Within r²SCAN+rVV10, Mg-Sn co-doped wurtzite GaN with 16.7% Mg and 16.7% Sn on the cation sites (stress-free, one quasi-random Ga32Mg8Sn8N48 cell, single domain) is found to have a clamped-ion piezoelectric coefficient e33 of -0.70 C/m2, an internal-strain contribution to the piezoelectric constant e33 of 1.80 C/m2 and a C33 (clamped-ion) of 406 GPa.

the polar Pca2₁ phase of Hf0.5Zr0.5O2 with 9.38 cat.% Sc and 9.38 cat.% V (stress-free, one quasi-random Hf13Zr13Sc3V3O64 cell, single domain, axis 1 the long one and 3 along the polarization as counted from fluorite) was studied in r²SCAN+rVV10 (remark: functionals disagree widely), where its clamped-ion piezoelectric coefficient e33 equals 0.57 C/m2 and its internal-strain contribution to the piezoelectric constant e33 equals -1.95 C/m2.

Within r²SCAN+rVV10, polar orthorhombic (Pca21) HfO2 with Ca on 3.12% of the cation sites and Mo on 3.12% of the cation sites (stress-free, one quasi-random Hf30CaMoO64 cell, single domain, axis 1 the long one and 3 along the polarization as counted from fluorite) is found to have a clamped-ion piezoelectric coefficient e33 of 0.62 C/m2, an internal-strain contribution to the piezoelectric constant e33 of -2.08 C/m2 and a C33 (clamped-ion) of 449 GPa.